DFT results

r2SCAN+rVV10 run on CaZnSi (P6₃/mmc, #194) finished: spin polarisation of the current, negative for the minority spin = 0.0 %, root-mean-square Fermi velocity = 3.65 10⁵ m/s, lowest plasma frequency of any direction = 1.26 eV, resistivity times mean free path = 92.0 10⁻¹⁶ Ω m², resistivity times mean free path, along the best axis = 91.5 10⁻¹⁶ Ω m², resistivity times mean free path, along the worst axis = 92.3 10⁻¹⁶ Ω m²
r2SCAN+rVV10 run on PrRhSn (P6̄2m, #189) finished: spin polarisation of the current, negative for the minority spin = 0.0 %, root-mean-square Fermi velocity = 2.99 10⁵ m/s, lowest plasma frequency of any direction = 2.63 eV, resistivity times mean free path = 20.2 10⁻¹⁶ Ω m², resistivity times mean free path, along the best axis = 15.0 10⁻¹⁶ Ω m², resistivity times mean free path, along the worst axis = 24.5 10⁻¹⁶ Ω m²